Calculated properties

formula  space group  case  theory  remark  result
RbAg2Cl3  -  (010) film, about 8 Å thick (on the ordered crystal's own axes), with Na for the outermost Ag  DFT-r2SCAN  -  E_vac − E_VBM 5.7 eV
Ag2Cu2AlInGa2Se4Te4  C2  -  DFT-r2SCAN  -  calculated bandgap 0.6 eV
AcOH(10-10) surface  R-3m, rhombohedral  film thickness 3.6 Å  HISS  -  E_vac − E_VBM 5.9 eV
CuB2C8N8  -  sheet  HISS  -  E_vac − E_VBM 11.4 eV
Cs2TiBr5I(100) surface  I4mm, tetragonal  film thickness 7.7 Å  DFT (LDA)  -  conduction band minimum below the vacuum level 5.0 eV
Pd8AuSn2(001) surface  Immm, orthorhombic  film thickness 6.0 Å  DFT-r2SCAN  -  surface energy γ 1.5 J/m^2
TaNb2Ge6  C222, orthorhombic  -  HISS  -  density of electronic states g(E) within roughly 0.4 eV on either side of the Fermi level 0.264 states/eV per atom
RuIrCo4  Amm2  (010) surface, 7.8 Å film  DFT-PBEsol  -  density of electronic states g(E) within roughly 0.2 eV on either side of the Fermi level 1.294 states/eV per atom; near-E_F spin polarization -38.57 %; largest local magnetic moment (spin contribution) 1.876 μ_B
HfNbWC3  P3m1, trigonal  -  DFT-r2SCAN  -  V/N 11 Å³/atom
AuGaSe2  Cc, monoclinic  V_Se^0 (site 2 of 2), simulation box of 32 atoms  DFT-PBEsol  -  average outward displacement of the defect's nearest neighbors -0.606 Å; largest displacement magnitude among host-lattice atoms 1.284 Å
barium indate  C2/m, monoclinic  Pb_In, 1 out of 8  mBEEF  -  cell spin magnetic moment 1 μ_B; largest local magnetic moment (spin contribution) 0.238 μ_B
Ba2SO  P-4m2, tetragonal  -  WC  doubtful: it includes the strain energy of another functional's geometry  energy of mixing ΔE_mix (reference states: BaO and BaS, both in space group F-43m) 47.70 meV per atom
Sc4PN3  Pm-3m, cubic  -  PET-OMat-S (machine-learned potential)  -  V/N 13 Å³/atom
MgCu2SiSe4  I-42m, tetragonal  -  PET-OMat-S (machine-learned potential)  -  heat of formation -0.5 eV atom⁻¹
Ag6CdHg2Sn3S6Se6  P1, triclinic  -  PET-OMAD-S (machine-learned potential)  -  bulk modulus K 51 GPa
SrPtZn  P-6m2  (11-20) surface, 6.5 Å film  DFT-HSE06  -  electron work function 3.2 eV
HfSnS3Te  Cm, monoclinic  V_Hf^0 (5-fold site), simulation box of 24 atoms  r²SCAN+D3(BJ)  -  average outward displacement of the defect's nearest neighbors -0.047 Å; largest displacement magnitude among host-lattice atoms 1.699 Å
Ti4AgC3  P63/mmc, hexagonal  -  DFT (LDA)  -  density of electronic states g(E) within roughly 0.4 eV on either side of the Fermi level 0.477 states/eV per atom
Ca4LuB3O10  Cm, monoclinic  Si_B (site 2 of 2), 1 out of 6  PET-OMat-S (machine-learned potential)  -  ΔE_sub 1.2 eV
Ti2GeO6  C2/c, monoclinic  -  DFT-PBEsol  -  heat of formation -2.6 eV atom⁻¹
Li2CaAg2P2  R-3m  (10-11) surface, 10.9 Å film  DFT-HSE06  -  E_vac − E_VBM 3.8 eV
Ag7Au2  C2/m, monoclinic  -  DFT-r2SCAN  -  density of electronic states g(E) within roughly 0.4 eV on either side of the Fermi level 0.252 states/eV per atom
La2BiS(10-10) surface  R-3m, rhombohedral  film thickness 7.6 Å  SOGGA  doubtful: it includes the strain energy of another functional's geometry  surface energy γ 1.0 J/m^2
TiMo8(100) surface  C2/m, monoclinic  film thickness 6.0 Å  DFT (LDA)  -  electron work function 3.9 eV